Computed values

We ran rev-vdW-DF2 on r2SCAN+rVV10 geometries on one He atom in non-crystalline Na$_2$Si$_2$O$_5$ (remark: not checked against measurements; a learned potential made the glass; in some cells the top is approximate, as no saddle converged) and found that its median percolation barrier for permeation through 5 glass cells, each measured from the free gas is 0.67 eV and its 5-cell median of the bottleneck energy on the easiest diffusion path through the glass, relative to the most stable site is 0.68 eV.
When one CO2 molecule in boron-doped amorphous silica (4 B per 15 Si, Si$_{30}$B$_8$O$_{72}$ supercell) (at one cell's bottleneck, in a ring of 9 Si, 1 B and 10 O atoms, centred 1.81 Å from the nearest atom of the undisturbed glass, closest contact C to O 2.49 Å) is calculated with rev-vdW-DF2 on r2SCAN+rVV10 geometries (remark: not checked against measurements; the glass is a bond-switching model), the overall permeation barrier along the optimal minimum-energy path (MEP) through the glass, referenced to the isolated gas species is 0.83 eV and the activation energy for diffusion, from the most stable site to the top of the easiest path through the glass is 1.28 eV.
When one Ar atom in amorphous MgAl2O4 (at one cell's bottleneck, in a ring of 4 Al, 1 Mg and 5 O atoms, centred 1.36 Å from the nearest atom of the undisturbed glass, closest contact Ar to O 2.37 Å) is calculated with rev-vdW-DF2 on r2SCAN+rVV10 geometries (remark: not checked against measurements; a learned potential made the glass; bonds of the glass change; a lower path may be missing), the overall permeation barrier along the optimal minimum-energy path (MEP) through the glass, referenced to the isolated gas species is 5.06 eV and the activation energy for diffusion, from the most stable site to the top of the easiest path through the glass is 2.97 eV.
We ran r2SCAN on r2SCAN+rVV10 geometries on one Kr atom in non-crystalline GeSe$_2$ (at the bottleneck of one simulation cell, centered 2.23 Å from the nearest atom of the unperturbed glass, shortest guest–host contact Kr···Se 3.14 Å) (remark: not checked against measurements; a learned potential made the glass) and found that its overall permeation barrier along the optimal minimum-energy path (MEP) through the glass, referenced to the isolated gas species is 1.42 eV.